Calculated properties

| compound | system | functional | remark | result |
|---|---|---|---|---|
| the aqueous cleavage of the Si-O bond of Si(NH2)3-OSiH3 (a cluster model of silicon oxynitride) by H2PO4⁻ | 3 further explicit waters, etchant at 1 mol/L, associative path | PBE0-D3(BJ)/SMD//B3LYP-D4 | this method missed its lab check; the change with temperature is unreliable; probably overstates the barrier, as another protonated group would leave first | log10 k (Eyring, per bond, k in s⁻¹, 80 °C, 1 M etchant) -0.9; log10 k (Eyring, per bond, k in s⁻¹, 160 °C, 1 M etchant) 1.8 |
| reactant-side complex (gas-phase protolysis, Sc(OH)Cl2 + H2O → Sc(OH)2Cl + HCl) | multiplicity = 1 | ωB97X-D3(BJ) | - | hydrogen–chlorine distance for the bond that the reaction forms 2.96 Å; MBO of the H–Cl bond that forms in the reaction 0.00 |
| reaction of the OH⁻ anion with Sc(OH)F(H2O)–OSc(OH)2(H2O) (model compound for Sc2O3) that cleaves the Sc–O linkage in water | 3 additional explicit water molecules, 1 M etchant, hydrolysis | LC-ωPBE-D3(BJ)/SMD//B3LYP-D4 | this method missed its lab check; includes the metal's uptake of water; the metal may hold too few waters; forms with a further bridge, which can be much lower, were left out | transition-state Gibbs energy with respect to the separated reactants (Sc–O scission, 25 °C) -47.8 kJ/mol; relative free energy of the product complex (PC) at 25 °C, with the sum of the isolated reactants set to zero -61.0 kJ/mol |
| (111)-oriented copper with 1.5 × 10¹⁴ hydrogen atoms/cm² added to its bare surface | recoil ejection of H from the surface, outward normal impulse on an outermost hydrogen atom bound to the surface via 3 copper neighbors, 0.66 nm² simulation cell at 0 K | PBEsol on r2SCAN geometries | the same calculation in r2SCAN missed its lab check on differences between elements' cohesive energies | energy cost of removing a neutral hydrogen atom with all atomic positions fixed 2.72 eV |